Computed values

Formula; Symmetry; Method; Hole effective mass m_h* harmonically averaged over directions [m_0]; G_H [GPa]; E_Hill [GPa]; C11 [GPa]; C12 [GPa]
In3Ga5P8; P3m1; GGA-PBEsol; 0.263; 41.68; 105.6; 133.8; 49.30